DFT results

| compound | symmetry | method | bulk modulus [GPa] |
|---|---|---|---|
| yttrium indium sulfide (YIn2S3) | P-3m1, #164 | PET-OMat-S (machine-learned potential) | 45 |